{"formula": "La2ZnSb4", "sg": "P-4m2", "xc": "MS0", "theoretical band gap [eV]": 0.0}
{"formula": "Sc4FeAl3", "sg": "P4/mmm", "xc": "DFT-PBEsol", "E_form [eV per atom]": -0.4}
{"formula": "AuInSn", "sg": "C2/m", "xc": "PET-OMat-S (machine-learned potential)", "Hill shear modulus [GPa]": 5.14, "E_VRH [GPa]": 14.90, "ν (Hill average)": 0.448, "polycrystalline longitudinal sound velocity [km/s]": 2.418, "transverse elastic wave velocity in the polycrystal [km/s]": 0.745, "θ_D from elastic constants [K]": 85.60}
{"formula": "Pb5SnSe6", "sg": "P-3m1", "xc": "hybrid DFT (HSE06)", "theoretical band gap [eV]": 0.6}
{"formula": "RbRhS2", "sg": "R3m", "xc": "DFT-PBEsol", "CBM effective mass [m_e]": 0.42}
{"formula": "TaNbCo2Si4", "sg": "P-4m2", "xc": "AM05", "atomic volume [Å3/atom]": 13}
{"formula": "Sr4CuAg3Zn2", "sg": "Cm", "xc": "SG4", "density of electronic states g(E) within roughly 0.2 eV on either side of the Fermi level [states/eV per atom]": 0.516}
{"formula": "CoIr2Zn", "sg": "P4mm", "xc": "DFT-PBEsol", "remark": "without LO-TO splitting", "highest optical phonon frequency at Γ [1/cm]": 252}
{"formula": "Au4Zn4Ge", "sg": "I4/mmm", "xc": "hybrid DFT (HSE06)", "theoretical band gap [eV]": 0.0}
{"formula": "PbBeZn2Te4", "sg": "P3m1", "xc": "DFT (r2SCAN)", "theoretical direct band gap [eV]": 1.433}
{"formula": "LuS2", "sg": "C2/m", "xc": "hybrid DFT (HSE06)", "theoretical band gap [eV]": 2.9}
{"formula": "NaLiMgZrSe4", "sg": "P2/m", "case": "-1.5% [100] uniaxial strain", "xc": "DFT-PBEsol", "direction-averaged hole mass m_h (harmonic mean) [m_e]": 0.397, "total energy per atom referenced to zero strain [meV/atom]": 1.221, "uniaxial stress (tension positive) [GPa]": -1.194}
{"formula": "WTiCrC3", "sg": "P-6m2", "case": "P-6m2 atomic arrangement with 0% mixed pairs", "xc": "DFT-PBEsol", "E_form [eV per atom]": -0.1}
{"formula": "InSc3N4", "sg": "Imm2", "xc": "revTPSS", "remark": "doubtful", "CBM effective mass [m_e]": 0.28}
{"formula": "Rb5CuAs2", "sg": "R-3m", "xc": "MACE-MPA-0 (machine-learned potential)", "E_form [eV per atom]": -0.3}
{"formula": "PtNiCuAl", "sg": "Pmmm", "xc": "PET-OMat-S (machine-learned potential)", "incompressibility [GPa]": 179}
{"formula": "Au2ZnSiS3Te", "sg": "Cm", "xc": "DFT-PBEsol", "average Zn-site bond length (6 nearest neighbors) [Å]": 2.678}
{"formula": "MgV3O8", "sg": "C2/m", "xc": "DFT-PBEsol", "E_form [eV per atom]": -2.5}
{"formula": "BeHg3S4", "sg": "P-43m", "xc": "PBEsol+D3(BJ)", "theoretical band gap [eV]": 0.4}
{"formula": "Pb3ZnSSe3", "sg": "Amm2", "case": "at p = 1 GPa", "xc": "M11", "theoretical band gap [eV]": 5.1}
{"formula": "TiNb15", "sg": "Pm-3m", "xc": "vdW-DF-cx", "density of electronic states g(E) within roughly 0.4 eV on either side of the Fermi level [states/eV per atom]": 1.479}
{"formula": "Pt8Cd", "sg": "I4/mmm", "xc": "PET-MAD-S 1.6 (machine-learned potential)", "E_form [eV per atom]": -0.1}
{"formula": "A7 P", "case": "-1% [1-100] uniaxial strain", "xc": "rev-vdW-DF2", "density of electronic states g(E) within roughly 0.2 eV on either side of the Fermi level [states/eV per atom]": 0.152, "Fermi velocity averaged over the Fermi surface [10⁵ m/s]": 6.221, "total energy per atom referenced to zero strain [meV/atom]": 0.603, "uniaxial stress (tension positive) [GPa]": -1.206}
{"formula": "MgZn2Se2Te", "sg": "P3m1", "xc": "TASK", "CBM effective mass [m_e]": 0.19}